DFT results

When GaAl4As5 (No. 160) is calculated with LDA, the heat of formation is -0.47 eV/atom. When In2SbAs (No. 25) is calculated with LDA, the heat of formation is -0.13 eV/atom. When Ti3Cu2Ru (Pmmn) is calculated with LDA, the heat of formation is -0.19 eV/atom. When Ni2GeSi (No. 11) is calculated with PBEsol, the heat of formation is -0.48 eV/atom.